First-principles data

When $\mathrm{In_{Lu}}$ in M-type LuTaO$_4$ (C2/c, no. 15) (on 1 of 4 sublattice sites) is calculated with BEEF-vdW, the calculated max. energy gap near E$_F$ is 3.321 eV and the calculated HOMO-LUMO gap is 3.321 eV.
When $\mathrm{In_{Sn}}$ in hexagonal Mg$_2$CoSn (P6$_3$/mmc, no. 194) (on 1 of 8 sublattice sites) is calculated with r2SCAN+SOC, the near-Fermi-level density of states (DOS, window half-width ≈ 0.4 eV) is 0.665 states/eV per atom.
When $\mathrm{Ni_{Si}}$ in trigonal CoAl$_6$Si$_2$ (P31m, no. 157) (on 1 of 12 sublattice sites) is calculated with DFT (LDA), the near-Fermi-level density of states (DOS, window half-width ≈ 0.4 eV) is 0.273 states/eV per atom.
When a film with its surfaces parallel to the (001) planes of TiPd$_2$ (≈9 Å thick, Pd → Co substitution at the outermost Pd sites) is calculated with DFT (r2SCAN) (remark: doubtful), the workfunction is 4.41 eV.
We ran hybrid DFT (HSE06) on the (110) surface of Co2Pt (I4/mmm) (5.6 Å film) and found that its magnetic moment is 1.55 μB per atom.
We ran DFT (r2SCAN) on P substituting for O (next to 1 Ge and 1 Hf) in Sr3HfGe2O9 (P-3m1) (1 in 27) and found that its substitution energy E$_{sub}$ is 8.04 eV.
We ran DFT (PBEsol) on an orthorhombic BaZnInGa$_2$(010) slab (Imm2, no. 44) (11.3 Å thick film) (remark: doubtful) and found that its near-Fermi-level density of states (DOS, window half-width ≈ 0.2 eV) is 0.492 states/eV per atom.
When $\mathrm{V_{Co}}^{×}$ in tetragonal HfCoGe (P4/nmm, no. 129) (24-atom host supercell) is calculated with r2SCAN-L, the near-Fermi-level density of states (DOS, window half-width ≈ 0.4 eV) is 0.655 states/eV per atom.